Computed values

crystal, symmetry, case, method, remark, highest zone-center phonon [cm-1], measured
fluorite TiO2, -, -, PET-MAD-S 1.6 (machine-learned potential), without LO-TO splitting, 588, "TiO2 (rutile, P42/mnm): highest zone-centre phonon 826 cm⁻¹ (Raman-active B2g mode)"
Na2AgI3, P-3m1, +1.6% biaxial strain in the (0001) plane, GGA-PBEsol, without LO-TO splitting, 179, -
AsSbSeTe2, -, "freestanding sheet, using the ScSbSeTe2 cell parameters", PET-OMat-S (machine-learned potential), without LO-TO splitting, 188, -
Ag3KO2, "P-3m1, No. 164", -, MACE-MPA-0 (machine-learned potential), without LO-TO splitting, 508, -